Simulation summary

Q: What does DFT-r2SCAN give for orthorhombic PtAgSbS3 [P2_12_12_1]?
A: The electronic permittivity by r2SCAN is 12.67.